Simulation summary

According to G0W0@r2SCAN + r2SCAN relaxation energies, As on O's site in PbZrO3 (space group Pbam) (on the 4e site with 2 Zr + 2 Pb neighbours at a mean 2.33 Å) (remark: the host's gap is unsure; not converged with the cell's size; not checked against measurements) has an ε(5+/4+) − E_v of 1.98 eV.
At the HISS level, Al on Si's site next to Sn on Si's site in alpha-quartz SiO2 (space group P3221) (net spin 0 μB at charge -1 and 1 μB at charge -2) (remark: the same atoms are lower as another defect; the pair isn't bound at some charges; this method missed its lab check) shows an ε(−/2−) − E_v of 8.23 eV and an E_c − ε(−/2−) of 0.75 eV.
According to G0W0@r2SCAN + r2SCAN relaxation energies, Ba on the B site in zinc-blende boron phosphide (space group #216) (remark: not converged with the cell's size; not checked against measurements) has an ε(+/0) − E_v of 0.61 eV and an ε(0/−) − E_v of 1.32 eV.
At the DD-RSH-CAM level, Co on the Ti site in rutile titanium dioxide (remark: less sure for a partly filled d or f shell; a charge may not be stable; this method missed its lab check) shows an ε(+/0) − E_v of 0.97 eV and an E_c − ε(+/0) of 3.15 eV.
According to DD-RSH-CAM, Bi on the C site in silicon carbodiimide nitride (Si2CN4) (space group #41) (remark: spin-orbit coupling matters here, and is left out; this method missed its lab check) has an ε(0/−) − E_v of 3.38 eV and an E_c − ε(0/−) of 4.08 eV.
At the DD-RSH-CAM level, a Cl interstitial in ordered In0.25Al0.75P (space group #215) (alloy with an ordered atomic arrangement) (remark: a lower state may be missing; the guest may have taken a host atom's site; a charge may not be stable; this method missed its lab check) shows an ε(3+/+) − E_v of 0.13 eV and an E_c − ε(3+/+) of 2.42 eV.
At the DD-r2SCAN level, a Lu–Sc defect pair (Lu_Hf–Sc_Hf) in monoclinic hafnium oxide (space group #14) (most stable geometry for each charge state) (remark: the pair may not be bound; its two charges lie on unlike sites or axes; not checked against measurements) shows an ε(0/2−) − E_v of 1.29 eV, a ∂(ε(0/-2) − E_VBM)/∂P of -1 meV/GPa and a pressure dependence of the (0/-2) level depth below E_C, d(E_C − E_T)/dP of 9 meV/GPa.
At the r2SCAN level, Ta on the Hf site in ordered Hf0.5Zr0.5O2 (space group #7) (spin-polarized, total moment 1 μB at charge state 0 and 2 μB at charge state -1) (remark: this method missed its lab check) shows an ε(0/−) − E_v of 4.22 eV and an E_c − ε(0/−) of 0.25 eV.
At the HSE06 level, Au on Sn's site in rutile SnO2 (space group P42/mnm) (in its lowest form at each charge) (remark: not checked against measurements) shows an ε(+/0) − E_v of 1.91 eV, a ∂(ε(+1/0) − E_VBM)/∂P of 20 meV/GPa and a pressure dependence of the (+1/0) level depth below E_C, d(E_C − E_T)/dP of 35 meV/GPa.
According to r2SCAN, Sb on the La site in A-type lanthanum oxide (overall spin moment 0 μB when the defect charge is +2, 1 μB when it is +1, metastable arrangement when it is +1) (remark: one charge is never the lowest (negative U); this method missed its lab check) has an ε(2+/+) − E_v of 2.55 eV and an E_c − ε(2+/+) of 1.68 eV.
At the HSE06 level, Hf on Al's site in wurtzite AlN (space group P63mc) (net spin 0 μB at charge +1 and 1 μB at charge 0) shows an ε(+/0) − E_v of 4.94 eV and an E_c − ε(+/0) of 0.66 eV.
At the DD-RSH-CAM level, Ca on the In site in ordered In0.75Al0.25As (space group #215) (alloy with an ordered atomic arrangement) (remark: spin-orbit coupling matters here, and is left out; may be too deep; this method missed its lab check) shows an ε(0/−) − E_v of 0.08 eV and an E_c − ε(0/−) of 1.07 eV.
At the DD-RSH-CAM level, Ir on the Y site in trigonal yttrium oxyfluoride (remark: spin-orbit coupling matters here, and is left out; less sure for a partly filled d or f shell; the host's gap may be too wide) shows an ε(2+/0) − E_v of 3.42 eV, an E_c − ε(2+/0) of 5.10 eV, an ε(0/−) − E_v of 4.25 eV, an E_c − ε(0/−) of 4.27 eV, an ε(−/2−) − E_v of 5.18 eV and an E_c − ε(−/2−) of 3.34 eV.
According to G0W0@r2SCAN + r2SCAN relaxation energies, Sn on the S site in ordered ZnSe0.25S0.75 (space group #215) (alloy with an ordered atomic arrangement) (remark: an unsure finite-size correction; the host's gap may be too narrow; not converged with the cell's size; not checked against measurements) has an ε(4+/2+) − E_v of 0.64 eV.
According to HSE06, a La–vacancy defect pair (La_Hf–V_O) in hafnium silicate (HfSiO4) (space group #141) (most stable geometry for each charge state) (remark: not checked against measurements) has an ε(−/2−) − E_v of 6.63 eV, a ∂(ε(-1/-2) − E_VBM)/∂P of 12 meV/GPa and a pressure dependence of the (-1/-2) level depth below E_C, d(E_C − E_T)/dP of 13 meV/GPa.
At the HSE06 level, Gd on the Sb site in orthorhombic antimony selenide (space group #62) (Wyckoff position 4c, coordinated by 6 Se at an average distance of 2.95 Å) (remark: the carriers may be the host's own; 4f levels left out) shows an ε(2+/0) − E_v of 0.34 eV and an E_c − ε(2+/0) of 1.11 eV.
At the HSE06 level, an Al–F defect pair (Al_Si–F_C) in 4H-silicon carbide (most stable geometry for each charge state) (remark: not checked against measurements) shows an ε(2+/0) − E_v of 1.46 eV, a ∂(ε(+2/0) − E_VBM)/∂P of 1 meV/GPa and a pressure dependence of the (+2/0) level depth below E_C, d(E_C − E_T)/dP of 1 meV/GPa.
At the HSE06 level, Bi on Si's site in Si2N2O (space group Cmc21) (net spin 1 μB at charge 0 and 0 μB at charge -1) shows an ε(0/−) − E_v of 2.48 eV and an E_c − ε(0/−) of 4.11 eV.
At the DD-RSH-CAM level, O on the Se site in ordered GeSe0.75S0.25 (space group #2) (ordered alloy, Wyckoff position 2i, coordinated by 3 Ge at an average distance of 2.56 Å) (remark: a charge may not be stable) shows an ε(0/2−) − E_v of 1.37 eV and an E_c − ε(0/2−) of 0.04 eV.
According to HSE06, a Ge–N defect pair (Ge_Al–N_O) in sapphire (alumina) (most stable geometry for each charge state) (remark: the pair may not be bound; its two charges lie on unlike sites or axes; not checked against measurements) has an ε(0/2−) − E_v of 6.46 eV, a ∂(ε(0/-2) − E_VBM)/∂P of 41 meV/GPa and a pressure dependence of the (0/-2) level depth below E_C, d(E_C − E_T)/dP of 11 meV/GPa.
At the HSE06 level, Pb on the Zr site in zircon (ZrSiO4) (remark: spin-orbit coupling matters here, and is left out; a charge may not be stable; the host's gap may be too narrow) shows an ε(0/−) − E_v of 3.49 eV, an E_c − ε(0/−) of 2.97 eV, an ε(−/2−) − E_v of 3.49 eV and an E_c − ε(−/2−) of 2.96 eV.
According to rev-vdW-DF2, a neighbouring Nb_Mo + O_Te defect pair in a free-standing 2H-MoTe2 monolayer (remark: such values missed their lab check) has an ε(+/0) − E_v of -0.23 eV, an E_c − ε(+/0) of 1.34 eV, a position of the +1/0 defect transition level relative to E_vac of -5.31 eV, an ε(0/−) − E_v of 0.37 eV, an E_c − ε(0/−) of 0.74 eV and a position of the 0/-1 defect transition level relative to E_vac of -4.71 eV.
According to r2SCAN with HSE06 band edges, Ni on the Al site in ordered In0.25Al0.75As (space group #215) (alloy with an ordered atomic arrangement) (remark: not converged with the cell's size; less sure for a partly filled d or f shell; a charge may not be stable; this method missed its lab check) has an ε(+/0) − E_v of 0.01 eV and an E_c − ε(+/0) of 2.14 eV.
At the HISS level, a Ti–vacancy defect pair (Ti_Ga–V_O) in monoclinic gallium oxide (mean bond lengths 2.00 Å to the 6 O neighbours of the Ga site and 2.01 Å to the 4 Ga neighbours of the O site, net magnetization 1 μB at charge +2 and 0 μB at charge +1, metastable configuration of charge +1) (remark: one charge is never the lowest (negative U); it has rearranged away from the named sites; the pair isn't bound at some charges; this method missed its lab check) shows an ε(2+/+) − E_v of 3.85 eV and an E_c − ε(2+/+) of 1.54 eV.